Calculated properties

[r2SCAN] Ho₆ScSe₈ [Fm3̄m, cubic] (remark: 4f moments left out): net spin moment = 0.00 Bohr magnetons per atom
[HSE06] ordered PbZr₀.₅Ti₀.₅O₃ [P4mm, tetragonal]: net spin moment = 0.00 Bohr magnetons per atom
[r2SCAN] CrFePt₂ [I4/mmm, tetragonal]: net spin moment = 0.07 Bohr magnetons per atom
[r2SCAN] Li₃MgSiN₃ [Pbca, orthorhombic]: net spin moment = 0.00 Bohr magnetons per atom
[r2SCAN] Rb₆Ta₅V₅O₂₈ [Pm, monoclinic]: net spin moment = 0.00 Bohr magnetons per atom
[r2SCAN] ThGa₃ [P6₃/mmc, hexagonal]: net spin moment = 0.00 Bohr magnetons per atom
[r2SCAN] Ba2Ti2Si3O12 [P213]: net spin moment = 0.00 Bohr magnetons per atom
[r2SCAN+rVV10] ordered PtSb₀.₅As₁.₅ [P2₁, monoclinic]: net spin moment = 0.00 Bohr magnetons per atom
[r2SCAN] La₂In₃Pb₅ [Cmmm, orthorhombic]: net spin moment = 0.00 Bohr magnetons per atom
[r2SCAN] Li₃Ca₈Co₅Si₈O₃₂ [P1̄, triclinic] (remark: the magnetic order is undecided): net spin moment = 0.07 Bohr magnetons per atom
[HSE06] ordered Ba₀.₅Sr₀.₅AlGeN₃ [P2₁, monoclinic]: net spin moment = 0.00 Bohr magnetons per atom
[r2SCAN] BiGeSbO₆ [P312, trigonal]: net spin moment = 0.00 Bohr magnetons per atom
[r2SCAN] Ba₂(SO₄)₂·H₂O [P3₁21, trigonal]: net spin moment = 0.00 Bohr magnetons per atom
[r2SCAN+rVV10] Ta₁₃W₆Pb [P4/mmm, tetragonal]: net spin moment = 0.00 Bohr magnetons per atom
[r2SCAN] Y₂Be₃Si₅ [P3̄m1, trigonal]: net spin moment = 0.00 Bohr magnetons per atom
[r2SCAN] YPt₂GaSi [P4/nmm, tetragonal]: net spin moment = 0.00 Bohr magnetons per atom
[r2SCAN] Rb₂PdSi₅S₁₂ [P4/n, tetragonal]: net spin moment = 0.00 Bohr magnetons per atom
[HSE06] Ti₈Ge₁₅OsO₄₈ [P1, triclinic]: net spin moment = 0.00 Bohr magnetons per atom
[r2SCAN] MoB₂O₆ [Pmn2₁, orthorhombic]: net spin moment = 0.00 Bohr magnetons per atom
[r2SCAN] Ca₅Ag₂Bi [I4/mcm, tetragonal]: net spin moment = 0.06 Bohr magnetons per atom
[r2SCAN] BiAsO₄ [I4₁/amd, tetragonal]: net spin moment = 0.00 Bohr magnetons per atom
[r2SCAN+rVV10] NaBa₂La₄Ni₂Zn₁₆Si₂ [I4/mmm, tetragonal]: net spin moment = 0.00 Bohr magnetons per atom
[r2SCAN] TiN: net spin moment = 0.00 Bohr magnetons per atom
[r2SCAN] Ni₃IrO₈ [P2/m, monoclinic]: net spin moment = 0.18 Bohr magnetons per atom
[r2SCAN] Hf₄GaPb₂N₂ [P6̄m2, hexagonal]: net spin moment = 0.00 Bohr magnetons per atom
[r2SCAN] MgPdTeO₆ [P321, trigonal]: net spin moment = 0.00 Bohr magnetons per atom
[r2SCAN+rVV10] PbCl2-type BaCl₂: net spin moment = 0.00 Bohr magnetons per atom
[r2SCAN+rVV10] ordered Hg₀.₅Zn₀.₅GeP₂ [I4̄, tetragonal]: net spin moment = 0.00 Bohr magnetons per atom
[r2SCAN] GdRu2Si [Cmcm] (remark: the magnetic order is undecided): net spin moment = 0.00 Bohr magnetons per atom
[r2SCAN] RbNi₂B₂ [Cmcm, orthorhombic]: net spin moment = 0.00 Bohr magnetons per atom
[r2SCAN+rVV10] Ag₈MnIn₇Te₁₂Se₃I [P1, triclinic]: net spin moment = 0.00 Bohr magnetons per atom
[r2SCAN] RbK₂Li₉Nb₁₂O₂₄ [P3̄1m, trigonal]: net spin moment = 0.00 Bohr magnetons per atom